Simulation summary

## MoNiSi (100) surface in Pnma, 8.9 Å film
r2SCAN+SOC results
N(E) within ~0.2 eV of EF: 0.550 states/eV per atom

## TaPt2Si3, thin film exposing the (010) face, about 9 Å thick (on the ordered crystal's own axes), with V for the outermost Ta
mBEEF results
N(E) within ~0.2 eV of EF: 0.427 states/eV per atom

## MoCr, thin film exposing the (110) face, about 10 Å thick, with W for the outermost Cr
r2SCAN meta-GGA results
N(E) within ~0.2 eV of EF: 0.810 states/eV per atom

## MgNiSi (100) surface in P4/nmm, 3.8 Å film
MVS results
N(E) within ~0.2 eV of EF: 0.579 states/eV per atom